{"formula": "FeSbO3", "sg": "Cmc21", "case": "(110) surface", "xc": "r2SCAN+U", "surface formation energy [J/m^2]": 0.6}
{"formula": "monoclinic Hg3Be4Te7(22-3)", "sg": "C2", "xc": "r2SCAN meta-GGA", "surface formation energy [J/m^2]": 0.3}
{"formula": "SOF2", "sg": "Cm", "case": "(100) surface", "xc": "r2SCAN+rVV10", "remark": "perhaps lowered by a distortion", "surface formation energy [J/m^2]": 0.1}
{"formula": "orthorhombic Ag3Au3In(001)", "sg": "Ama2", "xc": "r2SCAN meta-GGA", "surface formation energy [J/m^2]": 0.8}
{"formula": "monoclinic TaNbN2(100)", "sg": "Pm", "xc": "r2SCAN meta-GGA", "surface formation energy [J/m^2]": 2.8}
{"formula": "Te5S", "sg": "C2", "case": "(100) surface", "xc": "r2SCAN meta-GGA", "surface formation energy [J/m^2]": 0.1}
{"formula": "tetragonal ReRuAl(203)", "sg": "P4mm", "xc": "DFT (PBEsol)", "surface formation energy [J/m^2]": 3.0}
{"formula": "rhombohedral SrPb2Ge2O7(11-20)", "sg": "R-3c", "xc": "r2SCAN meta-GGA", "surface formation energy [J/m^2]": 0.6}
{"formula": "rhombohedral Cs3Hf3Ge3TaO16(11-20)", "sg": "R3m", "xc": "r2SCAN meta-GGA", "remark": "perhaps lowered by a distortion", "surface formation energy [J/m^2]": 0.8}
{"formula": "orthorhombic Li4Mg4Pt2Au2In3Al(111)", "sg": "Cmm2", "xc": "r2SCAN meta-GGA", "surface formation energy [J/m^2]": 1.0}
{"formula": "CdZnMo3O8", "sg": "P63mc", "case": "(10-10) surface", "xc": "r2SCAN+U", "surface formation energy [J/m^2]": 1.8}
{"formula": "tetragonal NbCuGa2(101)", "sg": "P4/mmm", "xc": "r2SCAN meta-GGA", "surface formation energy [J/m^2]": 1.9}
{"formula": "monoclinic Cs6InGaSb4(001)", "sg": "P2_1/m", "xc": "r2SCAN meta-GGA", "surface formation energy [J/m^2]": 0.1}
{"formula": "4H-ZnS(11-20)", "sg": "P6_3mc", "xc": "r2SCAN meta-GGA", "surface formation energy [J/m^2]": 0.5}
{"formula": "Tc", "sg": "P63/mmc", "case": "(10-10) surface", "xc": "r2SCAN meta-GGA", "surface formation energy [J/m^2]": 2.8}
{"formula": "hexagonal HfZr2O3(21-30)", "sg": "P-62m", "xc": "r2SCAN meta-GGA", "surface formation energy [J/m^2]": 2.0}
{"formula": "Re5Al3", "sg": "P4/mmm", "case": "(104) surface", "xc": "r2SCAN meta-GGA", "surface formation energy [J/m^2]": 2.5}
{"formula": "tetragonal Zn2GaTaN4(112)", "sg": "I-4", "xc": "r2SCAN meta-GGA", "remark": "may be polar", "surface formation energy [J/m^2]": 2.1}
{"formula": "tetragonal Mn5Sc2S8(110)", "sg": "I-4m2", "xc": "r2SCAN meta-GGA", "surface formation energy [J/m^2]": 0.5}
{"formula": "monoclinic Pb2S3(10-1)", "sg": "C2/m", "xc": "r2SCAN+rVV10", "surface formation energy [J/m^2]": 0.3}
{"formula": "Pb4AsP3", "sg": "R-3", "case": "(01-12) surface", "xc": "r2SCAN+rVV10", "surface formation energy [J/m^2]": 0.5}
{"formula": "tetragonal BaLa2Se4(112)", "sg": "I-42d", "xc": "r2SCAN meta-GGA", "surface formation energy [J/m^2]": 0.6}
{"formula": "orthorhombic Sc2TiO5(100)", "sg": "Cmc2_1", "xc": "r2SCAN meta-GGA", "surface formation energy [J/m^2]": 1.0}
{"formula": "orthorhombic Ni2HgCd(111)", "sg": "Fdd2", "xc": "r2SCAN meta-GGA", "surface formation energy [J/m^2]": 0.9}
{"formula": "NdCrOS2", "sg": "C2/m", "case": "(201) surface", "xc": "r2SCAN meta-GGA", "remark": "may be polar", "surface formation energy [J/m^2]": 1.0}
{"formula": "Li2Ti3Pt2AuIn3", "sg": "I-4m2", "case": "(103) surface", "xc": "r2SCAN meta-GGA", "surface formation energy [J/m^2]": 1.5}
{"formula": "orthorhombic CdTi2O5(001)", "sg": "Cmcm", "xc": "r2SCAN meta-GGA", "surface formation energy [J/m^2]": 0.7}
{"formula": "MgZr4N6", "sg": "C2/m", "case": "(10-1) surface", "xc": "DFT (PBEsol)", "surface formation energy [J/m^2]": 1.3}
{"formula": "monoclinic LiGe2Br5(001)", "sg": "C2/m", "xc": "r2SCAN+rVV10", "surface formation energy [J/m^2]": 0.2}
{"formula": "monoclinic GeSiO4(011)", "sg": "P2/c", "xc": "r2SCAN meta-GGA", "surface formation energy [J/m^2]": 1.5}
{"formula": "monoclinic Rb2BrCl5(011)", "sg": "P2_1/m", "xc": "r2SCAN meta-GGA", "surface formation energy [J/m^2]": 0.1}
{"formula": "ZnGa2GeP4", "sg": "I-4", "case": "(100) surface", "xc": "r2SCAN meta-GGA", "surface formation energy [J/m^2]": 1.0}